{"compound": "(10-10) Pd2Al3 surface", "space_group": "P-3m1", "system": "D513 structure, 18.2 Å slab, cut between atomic planes 1.22 Å apart, with Al outermost on one side and Pd and Al on the other, reconstructed in a cell of 5.16 × 8.43 Å, on the side cut with Al outermost, for the Pd atom 1.34 Å below the outermost atom", "method": "DFT-r2SCAN", "Bader charge [e]": -2.26, "shortest Pd-Al distance [Å]": 2.53}
{"compound": "lead monoselenide (PbSe)", "space_group": "Fm-3m", "system": "(110) surface, Pb atom 0.13 Å beneath the outermost atom of a slab with a stepped cut, thickness 17.5 Å, in-plane cell 6.18 Å × 8.74 Å", "method": "DFT-r2SCAN", "Bader charge [e]": 0.90, "shortest Pb-Se distance [Å]": 2.841}